Simulation summary

At the PBE+D3(BJ) level, MoW3Se6Te2 (space group Pm) (-1.6% biaxial strain in the (001) plane) shows a lattice constant a of 5.673 Å, a lattice constant b of 3.280 Å, a lattice constant c of 13.21 Å, a density of 9.302 g/cm³, a mean distance to the nearest neighbour of 2.556 Å and a shortest distance from Se to its first shell of neighbours of 2.523 Å.